Formula; Symmetry; System; Theory; Remark; Result
copper tin oxide (CuSnO2); C2/m; -; MACE-MPA-0+D3(BJ) (machine-learned potential); -; volume per atom 17.5 Å^3/atom
Ta2TiO6; Cm; -; PBEsol; -; "D(E) averaged from about 0.4 eV below to about 0.4 eV above EF 0.318 states/eV per atom; energy difference ΔE with respect to the C2/m arrangement having 67% dissimilar-atom pairs -9.218 meV per atom"
barium magnesium oxide (BaMgO2); P4/nmm; -; rigid-ion Morse (force field); without LO-TO splitting; highest phonon wavenumber at q = 0 (without LO–TO splitting) 614 cm-1
Ta3Nb2VAs3P3; C2; +4.5% uniaxial strain along [001]; r2SCAN; -; "lattice parameter a 4.772 Å; cell parameter along the b axis 11.36 Å; cell parameter along the c axis 7.860 Å; mass density 9.109 g cm⁻³; average nearest-neighbour interatomic distance 2.535 Å; minimum first-shell coordination distance d_min of As 2.547 Å"
C4H10N4Te2; P-1; at 4 GPa; rVV10; -; directionally averaged hole effective mass (harmonic mean) 1.189 m₀
Zn4SiGeO8; C2/m; -; SevenNet-l3i5+D3(BJ) (machine-learned potential); without LO-TO splitting; highest phonon wavenumber at q = 0 (without LO–TO splitting) 695 cm-1
Sb5BP6; C2/m; -; PBEsol; -; E_form 0.23 eV atom⁻¹
Fe2Pt2CuNi2 intermetallic; C2/m; -; PET-OMat-S (machine-learned potential); -; "Voigt–Reuss–Hill shear modulus 89.33 GPa; polycrystalline Young's modulus (Hill) 182.5 GPa; VRH Poisson's ratio 0.022; isotropic aggregate VP 3.725 km/s; shear sound speed (polycrystalline) 2.605 km/s; ΘD (elastic) 364.9 K"
CeZnMg; P63/mmc; -; PBEsol; -; "D(E) averaged from about 0.2 eV below to about 0.2 eV above EF 2.237 states/eV per atom; spin polarization P close to the Fermi level 54.21 %; maximum atom-resolved spin moment 0.724 μB"
Mg3HgS2Se2; R3m; -; HSE06; -; computed smallest direct gap 2.150 eV
Co2MnGa intermetallic; P4/mmm; started as P4/mmm (form 1); SevenNet-l3i5 (machine-learned potential); doubtful: it relaxed to a cell whose proportions differ from the given one's by over 8%; volume per atom 11.8 Å^3/atom
CBrN; Imm2; -; HSE06+D3; -; electron band mass 0.74 m₀
LiVPtCd; F-43m; -; HSE06; -; "VRH Poisson's ratio 0.359; isotropic aggregate VP 4.378 km/s; shear sound speed (polycrystalline) 2.050 km/s; ΘD (elastic) 279.6 K"
C6Br3F3; C2/c; -; r2SCAN+D3(BJ); -; electron band mass 0.74 m₀
copper platinum fluoride (CuPtF6); P-1; -; HSE06; doubtful; electron band mass 2.49 m₀
PtCuAl2 intermetallic; Cmme; -; r2SCAN+rVV10; -; D(E) averaged from about 0.2 eV below to about 0.2 eV above EF 0.198 states/eV per atom
Al7P2As3Bi2; R3m; -; PBEsol; -; volume per atom 24.4 Å^3/atom
cesium sodium hafnium selenide (Cs2Na2HfSe4); C222; -; r2SCAN; -; "mass density 3.977 g cm⁻³; average nearest-neighbour interatomic distance 2.880 Å; lattice parameter a 6.867 Å; cell parameter along the b axis 14.42 Å; cell parameter along the c axis 6.798 Å; average distance from the Na site to its 4 nearest neighbors 2.861 Å"
Sc2CoGa; P4/mmm; -; WC; -; net spin moment 0.14 μB per atom
UCo2In intermetallic; Fm-3m; -; MACE-MPA-0 (machine-learned potential); -; minimum optical phonon frequency ω_min at the Γ point (imaginary modes negative) -47.44 cm-1
sodium barium lanthanum bromide (NaBaLaBr6); P3; -; r2SCAN+D4; -; computed smallest direct gap 3.637 eV
manganese iron tin fluoride (Mn3FeSn2F12); C2; -; PBEsol; -; maximum atom-resolved spin moment 4.326 μB
L21 TaCo2Al; -; +1% biaxial strain in the (110) plane; PBEsol+DMFT; -; "long-time d-shell moment in the paramagnet (maximum over sites) 0.487 μB; maximum instantaneous local moment of a d shell 1.456 μB; m*/m_band 1.862"
Ti5WCo4 intermetallic; P4/mmm; -; vdW-DF3-opt1; -; D(E) averaged from about 0.2 eV below to about 0.2 eV above EF 1.039 states/eV per atom